Calculated properties

With r²SCAN, we obtain for heavily Si-doped GaN (P6₃mc) at a doping level of 9.2×10²⁰ cm⁻³ (2.08% of Ga replaced) (neutral dopants in a periodic supercell, undoped r2SCAN lattice parameters, without SOC) (remark: not checked against measurements) a Fermi level above the conduction band edge of 1.162 eV. Calculations on 7.6×10²⁰ cm⁻³ P-doped SiC (polytype 3C, F-43m, C-site dopant fraction 1.56%) (neutral dopants in a periodic supercell, undoped r2SCAN lattice parameters, without SOC) with HSE06 on r²SCAN geometries (remark: not checked against measurements) yield a Fermi level above the conduction band edge (undoped host with as many electrons in jellium) of 0.436 eV. Calculations on InGaZnO4 (space group R3m) with 6.25% Ta substitution on the Ga sublattice (7.7×10²⁰ cm⁻³) (Ga and Zn on separate crystal planes, periodically arranged neutral dopants, cell fixed to the undoped r2SCAN one, spin-orbit interaction omitted) with TASK on r²SCAN geometries (remark: not checked against measurements) yield a Fermi level above the conduction band edge of 1.295 eV. Calculations on ZnO (P63mc) with Ga on 2.08% of the Zn sites (8.8×10²⁰ cm⁻³) (periodic array of neutral dopants, at the undoped r2SCAN lattice, no spin-orbit coupling) with LAK on r²SCAN geometries (remark: not checked against measurements) yield a Fermi level above the conduction band edge (undoped host with as many electrons in jellium) of 1.026 eV. Calculations on SiGe (F-43m) with P on 3.12% of the Ge sites (7.3×10²⁰ cm⁻³) (ordered alloy, periodic array of neutral dopants, at the undoped r2SCAN lattice, no spin-orbit coupling) with TASK on r²SCAN geometries (remark: not checked against measurements) yield a Fermi level above the conduction band edge (undoped host with as many electrons in jellium) of 0.239 eV. With TASK on r²SCAN geometries, we obtain for 4H-SiC:As (P63mc, [As] = 3.0×10²¹ cm⁻³, 6.25% of Si sites) (neutral dopants periodically arranged on quasi-cubic sites (4 C neighbors, symmetry 3m), undoped lattice constants from r2SCAN, SOC omitted) (remark: not checked against measurements; another form is close in energy, and other methods may prefer it) a Fermi level above the conduction band edge (undoped host with as many electrons in rigid bands) of 0.608 eV and a density of states at the Fermi level (undoped host with as many electrons in rigid bands) of 1.1e+22 per eV per cm³. Calculations on SnO2 (P42/mnm) doped on the O site at an atomic ratio H/(H + O) = 1.04% (5.7×10²⁰ cm⁻³) (neutral dopants in a periodic supercell, undoped r2SCAN lattice parameters, without SOC) with r²SCAN (remark: not checked against measurements) yield a Fermi level above the conduction band edge (undoped host with as many electrons in jellium) of 0.900 eV. Calculations on phosphorus-doped SiGe (F-43m) with a dopant concentration of 8.7×10²⁰ atoms/cm³ (3.7% of the germanium replaced) (ordered alloy phase, periodic dopants in the neutral charge state, undoped r2SCAN lattice vectors, spin-orbit effects omitted) with r²SCAN (remark: not checked against measurements) yield a Fermi level above the conduction band edge (undoped host with as many electrons in rigid bands) of 0.260 eV and a density of states at the Fermi level (undoped host with as many electrons in rigid bands) of 5.3e+21 per eV per cm³. With LAK on r²SCAN geometries, we obtain for Si3Ge (P-4m2) with a substitutional As concentration of 2.5×10²⁰/cm³ (0.694% of Si lattice sites) (ordered alloy, periodic array of neutral dopants, site beside 2 Si and 2 Ge, at the undoped r2SCAN lattice, site symmetry mm2, no spin-orbit coupling) (remark: not checked against measurements; another form is close in energy, and other methods may prefer it; the sampled k-points may miss some valleys) a Fermi level above the conduction band edge (undoped host with as many electrons in jellium) of 0.225 eV. With HSE06 on r²SCAN geometries, we obtain for antimony-doped SiGe (F-43m) with a dopant concentration of 3.7×10²⁰ atoms/cm³ (1.56% of the silicon replaced) (ordered alloy phase, periodic dopants in the neutral charge state, undoped r2SCAN lattice vectors, spin-orbit effects omitted) (remark: not checked against measurements) a Fermi level above the conduction band edge (undoped host with as many electrons in jellium) of 0.156 eV. With HSE06 on r²SCAN geometries, we obtain for germanium-doped GaAs (F-43m) with a dopant concentration of 6.9×10²⁰ atoms/cm³ (3.12% of the gallium replaced) (neutral dopants in a periodic supercell, undoped r2SCAN lattice parameters, without SOC) (remark: not checked against measurements; the sampled k-points may miss some valleys) a Fermi level above the conduction band edge (undoped host with as many electrons in jellium) of 0.732 eV. Calculations on β-Ga2O3:Ge (C2/m) with [Ge] = 1.6×10²¹ cm⁻³ (4.17% of the Ga sites) (r2SCAN cell dimensions of the dopant-free crystal, periodic neutral dopants on 4-coordinate sites with O ligands, local point group m, spin-orbit effects excluded) with r²SCAN (remark: not checked against measurements; another form is close in energy, and other methods may prefer it) yield a Fermi level above the conduction band edge (undoped host with as many electrons in rigid bands) of 1.358 eV and a density of states at the Fermi level (undoped host with as many electrons in rigid bands) of 2.3e+21 per eV per cm³. Calculations on SnO2 (P42/mnm) doped on the O site at an atomic ratio F/(F + O) = 1.56% (8.6×10²⁰ cm⁻³) (neutral dopants in a periodic supercell, undoped r2SCAN lattice parameters, without SOC) with LAK on r²SCAN geometries (remark: not checked against measurements) yield a Fermi level above the conduction band edge (undoped host with as many electrons in rigid bands) of 1.074 eV and a density of states at the Fermi level (undoped host with as many electrons in rigid bands) of 1.5e+21 per eV per cm³. With LAK on r²SCAN geometries, we obtain for Hf-doped InGaZnO4 (R3m, 25% of Zn sites substituted, 3.1×10²¹ cm⁻³) (Ga and Zn on separate crystal planes, periodically arranged neutral dopants, cell fixed to the undoped r2SCAN one, spin-orbit interaction omitted) (remark: not checked against measurements) a Fermi level above the conduction band edge (undoped host with as many electrons in rigid bands) of 2.663 eV and a density of states at the Fermi level (undoped host with as many electrons in rigid bands) of 5.5e+21 per eV per cm³. Calculations on As-doped Si3Ge (P-4m2, 1.5×10²¹ cm⁻³, 4.17% of Si sites substituted) (ordered alloy, periodic array of neutral dopants, site beside 2 Si and 2 Ge, at the undoped r2SCAN lattice, site symmetry mm2, no spin-orbit coupling) with HSE06 on r²SCAN geometries (remark: not checked against measurements; another form is close in energy, and other methods may prefer it) yield a Fermi level above the conduction band edge (undoped host with as many electrons in rigid bands) of 0.540 eV and a density of states at the Fermi level (undoped host with as many electrons in rigid bands) of 6.8e+21 per eV per cm³. Calculations on In2O3 (cubic, Ia-3) with 4.17% H occupancy of the O sublattice (1.9×10²¹ cm⁻³) (neutral dopants in a periodic supercell, undoped r2SCAN lattice parameters, without SOC) with r²SCAN (remark: not checked against measurements) yield a Fermi level above the conduction band edge (undoped host with as many electrons in rigid bands) of 1.691 eV and a density of states at the Fermi level (undoped host with as many electrons in rigid bands) of 2.4e+21 per eV per cm³. Calculations on As-doped Si (Fd-3m, 3.9×10²⁰ cm⁻³, 0.781 at.% substitutional As) (neutral dopants in a periodic supercell, undoped r2SCAN lattice parameters, without SOC) with HSE06 on r²SCAN geometries (remark: not checked against measurements) yield a Fermi level above the conduction band edge of 0.160 eV. Calculations on InGaZnO4 (R3m) with H on 1.56% of the O sites (7.7×10²⁰ cm⁻³) (crystal with Ga and Zn in separate layers, periodic array of neutral dopants, site beside 1 Ga and 3 Zn, at the undoped r2SCAN lattice, no spin-orbit coupling) with r²SCAN (remark: not checked against measurements) yield a Fermi level above the conduction band edge (undoped host with as many electrons in jellium) of 1.003 eV. With r²SCAN, we obtain for SnO2 (P42/mnm) doped on the Sn site at an atomic ratio W/(W + Sn) = 2.08% (5.7×10²⁰ cm⁻³) (neutral dopants in a periodic supercell, undoped r2SCAN lattice parameters, without SOC) (remark: not checked against measurements) a Fermi level above the conduction band edge (undoped host with as many electrons in jellium) of 0.900 eV. With r²SCAN, we obtain for 4.5×10²⁰ cm⁻³ Te-doped SiC (polytype 3C, F-43m, Si-site dopant fraction 0.926%) (neutral dopants in a periodic supercell, undoped r2SCAN lattice parameters, without SOC) (remark: not checked against measurements) a Fermi level above the conduction band edge of 0.437 eV. With LAK on r²SCAN geometries, we obtain for β-Ga2O3 (space group C2/m) doped with 6.3×10²⁰ cm⁻³ Cl substituting for 1.11% of the O (periodic array of neutral dopants, site beside 3 Ga (1 of them tetrahedral), at the undoped r2SCAN lattice, no spin-orbit coupling) (remark: not checked against measurements) a Fermi level above the conduction band edge (undoped host with as many electrons in jellium) of 0.820 eV. With r²SCAN, we obtain for heavily Hf-doped In2O3 (Ia-3) with 3.12% substitution on the In sublattice (9.5×10²⁰ cm⁻³) (neutral impurity under periodic boundary conditions, site surrounded by 6 O, site-symmetry group 2, cell held at the undoped r2SCAN lattice, without spin-orbit coupling) (remark: not checked against measurements; another form is close in energy, and other methods may prefer it) a Fermi level above the conduction band edge of 1.172 eV. With LAK on r²SCAN geometries, we obtain for GaN (P63mc) with Se on 2.78% of the N sites (1.2×10²¹ cm⁻³) (periodic array of neutral dopants, at the undoped r2SCAN lattice, no spin-orbit coupling) (remark: not checked against measurements) a Fermi level above the conduction band edge (undoped host with as many electrons in rigid bands) of 1.299 eV and a density of states at the Fermi level (undoped host with as many electrons in rigid bands) of 2e+21 per eV per cm³. With r²SCAN, we obtain for heavily Al-doped ZnO (P6₃mc) at a doping level of 8.8×10²⁰ cm⁻³ (2.08% of Zn replaced) (neutral dopants in a periodic supercell, undoped r2SCAN lattice parameters, without SOC) (remark: not checked against measurements) a Fermi level above the conduction band edge (undoped host with as many electrons in jellium) of 1.064 eV.